At the transition-state theory on r2SCAN+rVV10 level, one NH3 molecule in a-SiCN:H (39 at.% H, Si$_{36}$N$_{22}$C$_{28}$H$_{54}$) (passing through a ring of 13 Si, 10 C and 3 N at one cell's bottleneck, centered 1.84 Å from the nearest atom of the glass before gas insertion, closest approach H to H 2.01 Å) (remark: not checked against measurements; the glass is a bond-switching model; may hold only below about 10^4 Pa; uncertain by an order of magnitude or more; a real film may be far more permeable) shows a log10 of the permeability in mol/(m s Pa) (that cell's, dilute gas, 25 °C) of -22.7.

According to transition-state theory on rev-vdW-DF2 on r2SCAN+rVV10 geometries, one Ne atom in amorphous SiO2 of low density (remark: not checked against measurements; the glass is a bond-switching model; may be far too high, as there is hardly a barrier; uncertain by an order of magnitude or more; a real film may be far more permeable; in some cells the barrier is only a lower bound for its path, or a lower path may be missing, or the top is approximate, as no saddle converged) has a log10 of the permeability in mol/(m s Pa) (dilute gas, 25 °C, median over 5 cells) of -12.0, a log10 of the permeability in mol/(m s Pa) (dilute gas, 200 °C, median over 5 cells) of -12.2, a log10 of the permeability in mol/(m s Pa) (dilute gas, 400 °C, median over 5 cells) of -12.2 and a log10 of the permeability in mol/(m s Pa) (dilute gas, 900 °C, median over 5 cells) of -12.3.

At the transition-state theory on rev-vdW-DF2 on r2SCAN+rVV10 geometries level, one triplet O2 molecule in porous organosilicate glass (SiCOH) with two methyl groups to three Si (modelled as Si27C18O45H54) (remark: not checked against measurements; the glass is a bond-switching model; the search can miss sites where the gas takes an electron or reacts; may be far too high, as there is hardly a barrier; uncertain by an order of magnitude or more; a real film may be far more permeable; in some cells the top is approximate, as no saddle converged, or a lower path may be missing) shows a log10 of the permeability in mol/(m s Pa) (dilute gas, 25 °C, median over 5 cells) of -11.2, a log10 of the permeability in mol/(m s Pa) (dilute gas, 200 °C, median over 5 cells) of -11.7 and a log10 of the permeability in mol/(m s Pa) (dilute gas, 400 °C, median over 5 cells) of -11.8.

According to transition-state theory on PBE0-D3(BJ) on r2SCAN+rVV10 geometries, one Cl2 molecule in H-containing amorphous SiOCN (11 at.% H, simulated as Si$_{40}$O$_{40}$N$_{18}$C$_{10}$H$_{14}$) (remark: not checked against measurements; the glass is a bond-switching model; may hold only below about 10^4 Pa; for the intact gas, which may also react with the glass; may be too low, as a cell with no path isn't counted; uncertain by an order of magnitude or more; a real film may be far more permeable) has a log10 of the permeability in mol/(m s Pa) (dilute gas, 25 °C, median over 2 cells) of -23.5.

At the transition-state theory on rev-vdW-DF2 on r2SCAN+rVV10 geometries level, one N2 molecule in non-crystalline silicon oxycarbide containing 9 atom % C but no H (simulation cell Si$_{42}$C$_{10}$O$_{64}$) (remark: not checked against measurements; the glass is a bond-switching model; for the intact gas, which may also react with the glass; uncertain by an order of magnitude or more; a real film may be far more permeable; in some cells the top is approximate, as no saddle converged) shows a log10 of the permeability in mol/(m s Pa) (dilute gas, 25 °C, median over 5 cells) of -29.0, a log10 of the permeability in mol/(m s Pa) (dilute gas, 200 °C, median over 5 cells) of -23.8, a log10 of the permeability in mol/(m s Pa) (dilute gas, 400 °C, median over 5 cells) of -21.1 and a log10 of the permeability in mol/(m s Pa) (dilute gas, 900 °C, median over 5 cells) of -18.3.